Computed values

When Sn2SiSe2S2 [Cm] is calculated with DFT-r2SCAN (remark: doubtful: the cell and its end members may not have kept one structure), the mixing energy relative to Sn2SiSe4 and Sn2SiS4 in the Cm structure is -5.251 meV per atom.